DFT results

According to DFT (PBEsol), the neutral H interstitial (H_{i}) in CuRb3O2 [#14] (supercell of 24 atoms) (remark: doubtful: the moment doesn't fit the electron count, so bands are partly filled on this k-mesh) has a net spin magnetic moment per cell of 0.833 μB and a largest single-site spin moment (m_max) of 0.037 μB.
At the DFT (PBEsol) level, FeCu4Al5 [P4/mmm] shows a density of electronic states g(E) within roughly 0.4 eV on either side of the Fermi level of 0.322 states/eV per atom.
At the DFT-LDA level, a 2D sheet of 2H-SnS2 (2-layer) shows a calculated direct band gap of 1.561 eV. Measurements on bulk SnS2 (CdI2 type, P-3m1) find a smallest direct gap of 2.88 eV (single crystal, forbidden direct transitions, optical absorption).
According to HSE06@PBE, W4SeS7 [R3m] has a calculated VBM–CBM gap of 1.38 eV.
At the DFT (PBEsol) level, the (110) CrB4 surface [#71] (film 4.9 angstroms in thickness) (remark: doubtful) shows a work function of 5.27 eV.
According to HSE03, GaAl2ScO6 [#8] (remark: doubtful: it includes the strain energy of another functional's geometry) has a mixing energy relative to ScGa3O6 and ScAl3O6 in the Cm structure of 14.68 meV/atom.
At the PET-OMAD-S (machine-learned potential) level, the (110) monoclinic AlGaO3 surface [#12] (film 5.8 angstroms in thickness) shows an E_surf of 1.22 J m-2.
At the WC level, the (010) surface of InGaAlAs3 [Imm2] (10.3 Å film) shows a calculated direct band gap of 1.110 eV.
According to DFT (PBE), HfZrO4 [P21] has a cell length a of 5.168 Å, a lattice parameter b of 5.222 Å, a unit-cell edge length c of 5.357 Å, a D_calc of 7.775 g/cm^3, an average nearest-neighbour interatomic distance of 2.088 Å and a β (conventional cell) of 99.60 °.
According to PET-MAD-S 1.6 (machine-learned potential), ordered In0.5Ga0.5As0.5Sb0.25P0.25 [#6] has an enthalpy of formation of -0.33 eV atom⁻¹.
At the DFT-LDA level, a neutral vacancy on the Sr sublattice (VSr) in ZrSrN2 [#166] (supercell of 28 atoms) shows an average outward relaxation of the first-neighbor shell around the defect of 0.096 Å and a maximum host-atom displacement of 0.107 Å.
According to DFT (PBE), the (11-20) surface of TiAl [P-6m2] (4.3 Å film) has a density of electronic states g(E) within roughly 0.2 eV on either side of the Fermi level of 1.132 states/eV per atom.